Simulation summary

[HSE06] Bi3SbI12 (space group R3) (remark: doubtful: it includes the strain energy of another functional's geometry): mixing energy relative to BiI3 and SbI3 in the R-3 structure = 0.470 meV/atom